DFT results

Within r²SCAN, TaMnFeGe (F-43m) is found to have an elastic constant (C11) of 438 GPa, an elastic constant (C12) of 161 GPa and an elastic constant (C44) of 137 GPa.

Within r2SCAN+rVV10 and r2SCAN, AlPS4 (I222) is found to have an elastic constant (C11) of 131 GPa, an elastic constant (C12) of 0.2 GPa, an elastic constant (C13) of 8.2 GPa, an elastic constant (C22) of 13.7 GPa, an elastic constant (C23) of 10.9 GPa and an elastic constant (C33) of 15.0 GPa.

MnTe5Zn4 (I-4) was studied in r2SCAN+rVV10 and PBEsol+U, where its elastic constant (C11) equals 73.6 GPa, its elastic constant (C12) equals 35.6 GPa, its elastic constant (C13) equals 41.1 GPa, its elastic constant (C33) equals 68.8 GPa, its elastic constant (C44) equals 28.9 GPa and its elastic constant (C66) equals 23.6 GPa.

Within r²SCAN, BaF4Mg (Cmc2_1) is found to have an elastic constant (C11) of 142 GPa, an elastic constant (C12) of 35.0 GPa, an elastic constant (C13) of 67.0 GPa, an elastic constant (C22) of 81.2 GPa, an elastic constant (C23) of 27.1 GPa and an elastic constant (C33) of 102 GPa.

Ag3BiS3 (R3c) was studied in r²SCAN, where its elastic constant (C11) equals 52.3 GPa, its elastic constant (C12) equals 30.2 GPa, its elastic constant (C13) equals 26.6 GPa, its elastic constant (C33) equals 31.9 GPa, its elastic constant (C44) equals 11.6 GPa and its elastic constant (C14) equals 0.3 GPa.

H4NaO8PS (P2_1) was studied in r2SCAN+rVV10 and r2SCAN, where its elastic constant (C44) equals 18.9 GPa, its elastic constant (C55) equals 16.3 GPa, its elastic constant (C66) equals 27.5 GPa, its elastic constant (C15) equals 0.6 GPa, its elastic constant (C25) equals -9.5 GPa and its elastic constant (C35) equals 0.4 GPa.

Within r2SCAN+rVV10 and r2SCAN, ordered Hg0.5Cd0.5S (P3m1) is found to have an elastic constant (C11) of 82.9 GPa, an elastic constant (C12) of 55.8 GPa, an elastic constant (C13) of 47.8 GPa, an elastic constant (C33) of 93.1 GPa, an elastic constant (C44) of 12.0 GPa and an elastic constant (C14) of 0.1 GPa.

half-Heusler AsIrZr was studied in r²SCAN, where its elastic constant (C11) equals 246 GPa, its elastic constant (C12) equals 132 GPa and its elastic constant (C44) equals 76.1 GPa.

Na2PdS2 (Cmc2_1) was studied in r²SCAN, where its elastic constant (C44) equals 22.7 GPa, its elastic constant (C55) equals 10.5 GPa and its elastic constant (C66) equals 17.7 GPa.

CaMg2N4W (Pmn2_1) was studied in r²SCAN, where its elastic constant (C11) equals 200 GPa, its elastic constant (C12) equals 115 GPa, its elastic constant (C13) equals 96.2 GPa, its elastic constant (C22) equals 163 GPa, its elastic constant (C23) equals 72.2 GPa and its elastic constant (C33) equals 147 GPa.

Within r2SCAN+U and HSE06, Cr3B7O13Br (F-43c) is found to have an elastic constant (C11) of 347 GPa, an elastic constant (C12) of 80.9 GPa and an elastic constant (C44) of 93.1 GPa.

Within r2SCAN+rVV10 and r2SCAN, AgAlP2Se6 (C2) is found to have an elastic constant (C44) of 6.8 GPa, an elastic constant (C55) of 7.2 GPa, an elastic constant (C66) of 30.9 GPa, an elastic constant (C15) of 0.6 GPa, an elastic constant (C25) of -1.2 GPa and an elastic constant (C35) of -0.2 GPa.

In2NiO6Sn (R3) was studied in r2SCAN+U and HSE06, where its elastic constant (C15) equals -1.4 GPa.

MgO5Ti2 (Cmc2_1) was studied in r²SCAN, where its elastic constant (C11) equals 322 GPa, its elastic constant (C12) equals 142 GPa, its elastic constant (C13) equals 134 GPa, its elastic constant (C22) equals 267 GPa, its elastic constant (C23) equals 84.1 GPa and its elastic constant (C33) equals 301 GPa.

Within r²SCAN, CaMgO6Ti2 (R3) is found to have an elastic constant (C11) of 318 GPa, an elastic constant (C12) of 142 GPa, an elastic constant (C13) of 80.7 GPa, an elastic constant (C33) of 229 GPa, an elastic constant (C44) of 68.0 GPa and an elastic constant (C14) of 11.6 GPa.

Within r2SCAN+U+rVV10 and HSE06, VRe2O9 (Cmc21) is found to have an elastic constant (C11) of 109 GPa, an elastic constant (C12) of 29.4 GPa, an elastic constant (C13) of 22.2 GPa, an elastic constant (C22) of 52.5 GPa, an elastic constant (C23) of 16.7 GPa and an elastic constant (C33) of 54.3 GPa.

ordered Hf0.5Zr0.5S3 (Pm) was studied in r2SCAN+rVV10 and r2SCAN, where its elastic constant (C44) equals 20.3 GPa, its elastic constant (C55) equals 11.3 GPa, its elastic constant (C66) equals 34.9 GPa, its elastic constant (C15) equals -0.2 GPa, its elastic constant (C25) equals 0.7 GPa and its elastic constant (C35) equals 1.8 GPa.

AuSiP (R3m) was studied in r²SCAN, where its elastic constant (C11) equals 135 GPa, its elastic constant (C12) equals 28.7 GPa, its elastic constant (C13) equals 44.3 GPa, its elastic constant (C33) equals 369 GPa, its elastic constant (C44) equals 19.0 GPa and its elastic constant (C14) equals 3.1 GPa.

MoO8P2 (P2_12_12) was studied in r2SCAN+rVV10 and r2SCAN, where its elastic constant (C44) equals 11.1 GPa, its elastic constant (C55) equals 9.1 GPa and its elastic constant (C66) equals 78.4 GPa.

BeCd3Te4 (P-43m) was studied in r2SCAN+rVV10 and r2SCAN, where its elastic constant (C11) equals 61.6 GPa, its elastic constant (C12) equals 39.0 GPa and its elastic constant (C44) equals 23.6 GPa.

AlBBaF2O3 (P-62c) was studied in r²SCAN, where its elastic constant (C11) equals 165 GPa, its elastic constant (C12) equals 78.9 GPa, its elastic constant (C13) equals 41.3 GPa, its elastic constant (C33) equals 97.8 GPa and its elastic constant (C44) equals 42.5 GPa.

Within r²SCAN, KNdO12P4 (P2_1) is found to have an elastic constant (C44) of 29.3 GPa, an elastic constant (C55) of 51.7 GPa, an elastic constant (C66) of 41.2 GPa, an elastic constant (C15) of -7.3 GPa, an elastic constant (C25) of -10.8 GPa and an elastic constant (C35) of 0.0 GPa.

Within r²SCAN, O9Pb3Ti2Zr (Cm) is found to have an elastic constant (C11) of 118 GPa, an elastic constant (C12) of 66.3 GPa, an elastic constant (C13) of 64.7 GPa, an elastic constant (C22) of 250 GPa, an elastic constant (C23) of 78.1 GPa and an elastic constant (C33) of 231 GPa.

Within r²SCAN, AsCa2PZn (Cmc2_1) is found to have an elastic constant (C44) of 30.1 GPa, an elastic constant (C55) of 45.1 GPa and an elastic constant (C66) of 43.3 GPa.